Calculated properties

BLYP gives K2WOCl5 (space group I4mm, No. 107) (same cell size and shape as Rb2WOCl5) a theoretical energy band gap of 0.00 eV.
HSEsol gives antiperovskite Co3MgC (space group Pm-3m, No. 221) a theoretical energy band gap of 0.00 eV.
r2SCAN+D4 gives SrAuBi (space group Cmc21, No. 36) a theoretical energy band gap of 0.00 eV.
PBEsol+U gives TlMnF6 (space group R-3, No. 148) a theoretical energy band gap of 0.00 eV.
DD-RSH-CAM gives LuSeF (space group Cmcm, No. 63) a theoretical energy band gap of 4.32 eV.
r2SCAN0 gives ordered Ba0.5Sr0.5O (space group P4/mmm, No. 123) a theoretical energy band gap of 4.57 eV.
GW (G₀W₀@PBEsol) predicts that Sr4HfPbO8 (space group P2/m, No. 10) ([001]–[010] shear strain: +6.75%) has a theoretical energy band gap of 3.02 eV.
DFT-r2SCAN gives Cd4HgSSe4 (space group R3m, No. 160) a theoretical energy band gap of 0.50 eV.
DFT (LDA) gives LiBa2CuAs2 (space group P-6m2, No. 187) (same cell size and shape as LiBa2CuSb2) a theoretical energy band gap of 0.00 eV.
HSE06+D3(BJ) gives SnMoS4 (space group Amm2, No. 38) a theoretical energy band gap of 0.00 eV.
DFT-PBEsol gives LiAlSi (space group F-43m) a theoretical energy band gap of 0.00 eV.
DFT-HSE06 gives LiYS2 (space group P-3m1, No. 164) a theoretical energy band gap of 2.90 eV.